## Na4TiS4 (space group I-42m)
r2SCAN results
clamped-ion permittivity ε_∞ computed with the r2SCAN functional: 3.15

## Nowotny–Juza lithium zinc phosphide
r2SCAN results
clamped-ion permittivity ε_∞ computed with the r2SCAN functional: 8.74

## BaAg2Te2 (space group P-3m1)
r2SCAN results
clamped-ion permittivity ε_∞ computed with the r2SCAN functional: 8.14

## CuRhO2 (space group P63/mmc)
r2SCAN results
clamped-ion permittivity ε_∞ computed with the r2SCAN functional: 9.72

## RbSrBiO3 (space group P63)
r2SCAN results
clamped-ion permittivity ε_∞ computed with the r2SCAN functional: 3.52

## Cs3LaI4Br2 (space group P-4)
r2SCAN results
clamped-ion permittivity ε_∞ computed with the r2SCAN functional: 3.26

## Ra2AcTaO6 (space group R3)
r2SCAN results
clamped-ion permittivity ε_∞ computed with the r2SCAN functional: 3.97

## Tl3(TeO3)F (space group R3)
r2SCAN results
clamped-ion permittivity ε_∞ computed with the r2SCAN functional: 4.89

## ordered CsBr0.5Cl2.5 (space group P21/m)
r2SCAN results
clamped-ion permittivity ε_∞ computed with the r2SCAN functional: 3.06

## Cu3Ga3SiSe8 (space group P-4)
r2SCAN results
clamped-ion permittivity ε_∞ computed with the r2SCAN functional: 8.33

## CsAg2PS4 (space group C2/c)
r2SCAN results
clamped-ion permittivity ε_∞ computed with the r2SCAN functional: 5.04

## scheelite-type sodium perrhenate
r2SCAN results
clamped-ion permittivity ε_∞ computed with the r2SCAN functional: 2.93